DFT results

We ran rev-vdW-DF2//r2SCAN+rVV10 on the reaction SiMe3Cl → C3H8ClSi* + H* (by C-H scission; SiMe3Cl = chlorotrimethylsilane) on bare Mo(110) (1.12 nm² cell) (remark: r2SCAN+rVV10 missed its lab check on barriers) and found that its ETS − EIS, with the adsorbed state as initial state (IS) is 0.59 eV and its transition-state energy relative to the separated reactants is -0.09 eV.
When a Zn atom (bonded to 4 O; 2.68 Å from the defect) at interstitial H (charge -1; as a hydroxyl; nearest metals Ga at 2.4 Å, In at 2.5 Å, Zn at 2.7 Å, In at 2.9 Å and In at 3.0 Å) in low-density a-InGaZnO₄ (ρ = 4.75 g/cm³) is calculated with LAK on r2SCAN geometries (remark: such values missed their lab check; a learned potential made the glass; metals trap two of the electrons, and in HSE06 such forms are almost never as stable as charge +1; the sign means little, as η is near 1), the ⁶⁷Zn quadrupole coupling constant (C_Q) is 28.9 MHz.
We ran B3LYP-D4/C-PCM on the second transition state in the aqueous cleavage of the Si-O bond of Si(OH)F2-OSiH3 (a cluster model of SiO2) by NH2OH (by its O) (3 further explicit waters, etchant at 1 mol/L, associative path; at this point: Si-O forms) and found that its r(Si–O_leaving) is 1.680 angstrom, its magnitude of the imaginary vibrational frequency is 81 1/cm, its Si···O distance for the bond being formed is 2.524 angstrom and its angle θ between the incipient bond and the bond to the leaving group (LG) is 78 degrees.
We ran ωB97X-D3(BJ) on gaseous ReO2Br⁺ (doublet, cation of: bromodioxorhenium) and found that its zero-point energy EZP is 0.201 eV.
When the reaction SiH4(g) + Cl* → H* + SiH3Cl(g) (exchange with a surface group; the two bonds swap partners) at a surface Ge atom next to Ge on Cl-covered Si(001)-2×1 (slab model with a 2.36 nm² lateral cell) is calculated with RPBE//r2SCAN+rVV10 (remark: not checked against measurements; other bonds change too), the E(separated products) − E(separated reactants) is -0.39 eV and the reaction energy ΔE, separated reactants → adsorbed products (before desorption) is 0.69 eV.
When an isolated pair of neutral As and Mo atoms (lowest electronic state found, relative to the separate atoms) is calculated with scalar-relativistic r2SCAN (remark: not checked against measurements), the interaction energy at a separation of 2.2 Å is -2.551 eV.
We ran DFT-r2SCAN on oxygen vacancy (V_O) close to the interface between amorphous SiO₂ and amorphous InGaZnO₄ (2.2 Å from interface 1 on the amorphous InGaZnO₄ side) (remark: one site in one model; shallow levels aren't counted; a lower structure may be missing) and found that its only stable charge state within the gap of amorphous InGaZnO₄ is 2 e.
When an O atom (bonded to 3 Ga; 3.38 Å from the defect) at interstitial H (charge +1; as a hydroxyl; nearest metals Ga at 2.3 Å, Ga at 2.4 Å, Ga at 2.5 Å, Ga at 2.7 Å and Ga at 3.1 Å) in amorphous Ga2O3 is calculated with DFT-r2SCAN (remark: such values missed their lab check; a learned potential made the glass), the ¹⁷O quadrupole coupling constant (C_Q) is 3.93 MHz and the quadrupolar asymmetry parameter ηQ is 0.27.
When an F atom (bonded to Si of the surface) of reacted HF (split into F (on Si) and H (on N)) on clean (101̄0) surface of β-Si₃N₄ (coverage = 0.76/nm2) is calculated with PBEsol ΔSCF on r2SCAN+rVV10 geometries (remark: its lab check passed, but had no case like this; other products may be lower), the fluorine 1s ionisation energy referred to the adsorbate-free surface's vacuum level after calibration against a single measured line is 692.09 eV.
We ran ωB97M-V//ωB97X-D3(BJ) on gaseous ZrCl3(NCO) (name: trichloro(isocyanato)zirconium) (remark: not checked against measurements) and found that its vertical ionization potential is 11.47 eV, its adiabatic IE is 10.95 eV, its vertical EA is 1.09 eV, its adiabatic electron affinity is 1.71 eV and its negative-ion vertical detachment energy is 2.39 eV.
We ran CCSD(T)//PBE0-D3(BJ) on the gas-phase reaction TaEt3 → TaEt2 + Et (remark: a ground state's spin is unsure) and found that its bond dissociation enthalpy (BDE) at 298 K is 273.6 kJ mol⁻¹.
When a parallel bilayer of SnS2 on GaS in AbbA AbC stacking (site letters run upward, cations lowercase and anions uppercase, layers constrained to equal in-plane lattice constants) is calculated with rev-vdW-DF2 (remark: not checked against measurements), the out-of-plane potential difference (top minus bottom, in vacuum) is -42.7 mV.